orthorhombic Ni2CuSn(010) surface (Ama2, #40), 9.2 Å slab / SevenNet-0 (machine-learned potential) / E_surf 1.0 J/m^2
orthorhombic PtPdSi2(010) surface (Pmn2_1, #31), 16.7 Å slab / DFT-r2SCAN (remark: doubtful: it includes the strain energy of another functional's geometry) / E_surf 1.7 J/m^2
KAg2AsO4 (I-42m), (100) surface, 5.9 Å film / DFT-r2SCAN / E_surf 0.4 J/m^2
rhombohedral YSc2AlN4(11-20) surface (R3m, #160), 8.0 Å slab / DFT-PBE / E_surf 2.1 J/m^2